Simulation summary

Q: What does DD-RSH-CAM give for an arsenic substitutional on vanadium (As(V)) in α-V2O5 (#59) (substitution level 1/8)?
A: The computed widest gap near the Fermi level is 4.175 eV and the computed gap between filled and empty levels is 4.175 eV.
Experimentally, undoped V2O5 (Pmmn) has a band gap of 2.23 eV.

Q: What does HSE06 hybrid DFT give for Al substituting for Ga (site 1 of 2) in monoclinic Ga2S3 (Cc) (1 in 16)?
A: The computed widest gap near the Fermi level is 2.990 eV and the computed gap between filled and empty levels is 2.990 eV.
When undoped Ga2S3 (Cc) is measured, the band gap is 3.2 eV.

Q: What does DFT (PBEsol) give for a neutral tellurium vacancy (V(Te)) (site 2 of 5) in CdZn4Te5 (cadmium zinc telluride) (#8) (30-atom supercell, elemental reference states)?
A: The defect formation energy is 2.37 eV.

Q: What does DFT (PBEsol) give for a lithium substitutional on palladium (Li(Pd)) in Sc4RhPd2In intermetallic (#166) (substitution level 1/8)?
A: The substitution energy is 1.50 eV.

Task: estimate the r2SCAN meta-GGA result for the (1 0 0) surface plane of ScRhSi3 (scandium rhodium silicide) (#65) (film thickness 7.8 Å).
Answer: mean distance to the nearest neighbour 2.439 Å, distance between the film's outermost nuclei 6.204 Å and shortest distance between two atoms 2.267 Å

Q: What does r2SCAN meta-GGA give for In3GaSe4 (indium gallium selenide) (#221) (remark: doubtful)?
A: The elastic Debye temperature is 220.3 K.

Task: estimate the HSE06 hybrid DFT result for a barium substitutional on magnesium (Ba(Mg)) in geikielite (MgTiO3) (#148) (substitution level 1/14).
Answer: substitution energy 2.17 eV

Q: What does HSE06 hybrid DFT give for an antimony substitutional on arsenic (Sb(As)) in Ca2ZnNAs (#123) (substitution level 1/6)?
A: The density of states within about 0.4 eV of the Fermi level is 0.060 states/eV per atom.

Task: estimate the r2SCAN meta-GGA result for the (1 0 1) surface plane of Ag2In2Sn intermetallic (#127) (film thickness 7.6 Å).
Answer: work function 4.10 eV

Q: What does r2SCAN meta-GGA give for a neutral cobalt vacancy (V(Co)) (site 1 of 4) in TiTaCo4Pt2 intermetallic (#25) (32-atom simulation cell) (remark: doubtful)?
A: The density of states within about 0.4 eV of the Fermi level is 0.500 states/eV per atom, the spin polarisation near the Fermi level is -57.28 %, the net spin moment of the cell is 10.03 μB and the largest spin moment on one atom is 1.542 μB.

Q: What does r2SCAN meta-GGA give for AuSn3Te4 (gold tin telluride) (#160)?
A: The lattice constant a is 4.387 Å and the lattice constant c is 46.18 Å.

Q: What does HSE06 hybrid DFT give for a (100) film of FePd2Cu (about 8 Å thick ({110} on the underlying tetragonal axes), with Zn for the outermost Cu)?
A: The work function is 4.34 eV.

Task: estimate the DFT (PBEsol) result for Ti3Ru2 intermetallic (#123).
Answer: bulk modulus 196 GPa

Task: estimate the HISS+SOC result for the (0 1 0) surface plane of CsBr3 (cesium bromide) (#62) (film thickness 13.1 Å).
Answer: electron affinity 3.48 eV

Q: What does AM05 give for BaSrSnGeN4 (I-4)?
A: The energy of formation is -0.40 eV/atom.

Q: What does HSE06 hybrid DFT give for a neutral Cd vacancy (next to 3 Se and 1 Te) in Cd3ZnSe2Te2 (R3m) (32-atom cell, from the pure elements) (remark: doubtful: it includes the strain energy of another functional's geometry)?
A: The defect formation energy is 4.01 eV.